With DFT-LDA, we obtain for Ag2 Cs1 F6 Rh1 (R-3) a volume of 16.1 Å³ per atom.
With DFT (PBEsol), we obtain for Cl1 Cs1 O6 Ti1 (P312) (-2.4% biaxial strain in the (0001) plane) a computed smallest direct gap of 1.560 eV.
Calculations on ordered Hg0.2Zn0.8S0.8Se0.2 (R3m) with DFT (PBEsol) yield a shear modulus (Hill average) of 27.70 GPa, a Young's modulus (Hill average) of 73.43 GPa, an elastic constant C11 of 105.9 GPa, an elastic constant C12 of 51.78 GPa and an elastic constant C13 of 45.01 GPa.
Calculations on Cu2 Zn3 (R-3m) with PET-MAD-S 1.6 (machine-learned potential) (remark: without LO-TO splitting) yield a highest zone-center phonon frequency of 200 cm⁻¹.
With r2SCAN meta-GGA, we obtain for Cd2 S4 Th1 (Cmmm) a computed smallest direct gap of 0.759 eV.
Calculations on Al3 P2 Sb1 (I-4m2) (+1% uniaxial strain along [001]) with r2SCAN meta-GGA yield an energy relative to the unstrained cell of 0.572 meV/atom and a uniaxial stress, positive in tension of 0.801 GPa.
With r2SCAN+rVV10, we obtain for C2 Cr2 Sr1 (I4/mmm) (+1% biaxial strain in the (001) plane, other dimensions held) a density of states within about 0.2 eV of the Fermi level of 0.440 states/eV per atom, a spin polarisation near the Fermi level of 24.07 % and a largest spin moment on one atom of 1.849 μB.
Calculations on YAuOS (R-3m) with SevenNet-l3i5 (machine-learned potential) yield a formation energy of -1.77 eV per atom.
Calculations on ordered CaZnSi0.5Ge0.5 (P-6m2) with SG4 yield a formation energy of -0.50 eV per atom.
With PBE0-1/3, we obtain for B2 O3 S3 Sn1 Zr1 (P1) a bulk modulus of 41 GPa.
With SevenNet-l3i5 (machine-learned potential), we obtain for Al3 Ga1 In2 Sb6 (P31m) a formation energy of -0.14 eV per atom.
With TM, we obtain for Ge1 Sc3 Se2 (Immm) (-3% uniaxial strain along [100]) a density of states within about 0.2 eV of the Fermi level of 0.334 states/eV per atom, an energy relative to the unstrained cell of 6.173 meV/atom and a uniaxial stress, positive in tension of -3.413 GPa.